Simulation summary

According to r²SCAN, Mn3Co3Ga2 (R3m) has a shear modulus of 85 GPa and a Young's modulus of 213 GPa.
According to band alignment (HSE06, as a correction to r2SCAN), the (11-20) surface of LiNbO3-type magnesium metastannate (against: InP) has a barrier for electrons from InP by HSE06 of -0.68 eV, a barrier for holes from InP by HSE06 of 3.47 eV and a limiting barrier from InP by HSE06 at the most stable face of -0.68 eV.
At the r²SCAN level, the (100) surface of CeNi4In (F-43m) shows an adsorption energy of F by r2SCAN of -1.761 eV.
At the r²SCAN level, T′-phase lanthanum cuprate shows a density of 6.69 g/cm³, an energy above competing phases of -7 meV/atom and a cohesive energy of 6.18 eV/atom. When La2CuO4 (Cmce) is measured, the density is 7.03 g/cm³ (single crystal, annealed in N2).
At the r2SCAN+rVV10 level, Hg3In2Se3S3 (R3) shows a binding energy of a hydrogen-like donor of 5.4 meV, an orbital radius of a hydrogen-like donor of 76.5 Å and a static permittivity that screens a point charge of 17.5.
At the r²SCAN level, Sr3Er2O5Cl2 (I4/mmm) shows a volume of 18 Å³ per atom.
At the HSE06+D3 level, AgIn3As2Te2 (P-4m2) shows an energy of formation of -0.3 eV per atom.
According to r²SCAN, the (21-31) surface of BaPt5 (P6/mmm) has a surface energy of 1.5 J/m².
At the r2SCAN+rVV10 with the RPA's correction level, a neutral vacancy on the copper sublattice (V_{Cu}) in copper tantalum telluride (Cu3TaTe4) (P-43m) shows an energy of a vacancy of Cu with the RPA's correction of 1.22 eV.
At the r²SCAN level, the (210) surface of cubic barium tin oxide shows a surface energy of 1.4 J/m².
According to r²SCAN, Heusler Ni2TiIn has a spin polarisation of the current, negative for the minority spin of 0.00 %, a lowest plasma frequency of any direction of 3.96 eV, a highest plasma frequency of any direction of 3.96 eV, a resistivity times mean free path of 10.3 10⁻¹⁶ Ω m², a resistivity times mean free path, along the best axis of 10.3 10⁻¹⁶ Ω m² and a resistivity times mean free path, along the worst axis of 10.3 10⁻¹⁶ Ω m².
At the r²SCAN level, Fe31Ge (Fm-3m) shows a bulk modulus of 176 GPa.
According to r²SCAN, the (301) surface of ordered Cs0.125Rb0.875Na2SbSe4 (I-42m) (remark: perhaps lowered by a distortion) has a surface energy of 0.3 J/m².
At the r2SCAN+rVV10 level, a neutral Cu vacancy in CuHg2Te3 (Imm2) (Cu-rich) shows a defect formation energy of 1.0 eV.
According to r2SCAN+rVV10, Nb6InBi (Pm-3) has a shear modulus of 32 GPa and a Young's modulus of 90 GPa.
At the r²SCAN level, LiLaAuGe2 (I-4m2) shows a density of 8.09 g/cm³, an energy above competing phases of -40 meV/atom, a cohesive energy of 4.12 eV/atom and a states at Fermi level of 0.26 per eV per atom.